Simulation summary

crystal; case; method; remark; result
amorphous SiO2 surface model (OH coverage = 4.1 nm⁻²); band of the umbrella of CH3 bonded to N (2 modes per cell) at the reacting site before the step (O)2Hf(NEtMe)2* + H2O → (O)2Hf(NEtMe)(OH)* + HNEtMe (earlier: Hf(NEtMe)4 binds at O-H and loses NEtMe as HNEtMe, then the grafted group loses NEtMe as HNEtMe to another O-H), simulation cell of 1.5 nm²; PBEsol; "such values missed their lab check in r2SCAN+rVV10; one small patch, and a learned potential made the glass"; harmonic vibrational frequency (intensity-weighted average) 1373 1/cm
hydroxylated monoclinic HfO2(001), with 7.6 bridging OH per nm²; "band of the bend of OH bonded to three Hf (mixed with the bend of OH bonded to two Hf; the lower in wavenumber of 2 such; one mode per cell) at the reacting site before the step O-H* + O-HfCl3* → (O)2HfCl2* + HCl (earlier: HfCl4 binds at O-H and loses Cl as HCl; one surface proton had also moved), 1.1 nm² cell"; r2SCAN+rVV10; "such values missed their lab check in r2SCAN+rVV10; less sure, as it couples to atoms that were held"; vibrational frequency in the harmonic approximation 611 1/cm
β-Si3N4(0001) covered with NH2 (6.0 nm⁻²) and NH (6.0 nm⁻²); "band of the scissor of CH2 bonded to C and Ru (mixed with the antisymmetric deformation of CH3 bonded to C; 2 modes per cell) at the reacting site after the step Ru(dmbd)(CO)3 → Ru(dmbd)(CO)2* + CO (dmbd = 2,3-dimethylbutadiene), simulation cell of 1.5 nm²"; PBEsol; "such values missed their lab check in r2SCAN+rVV10; the product may have lower forms"; harmonic vibrational frequency (intensity-weighted average) 1432 1/cm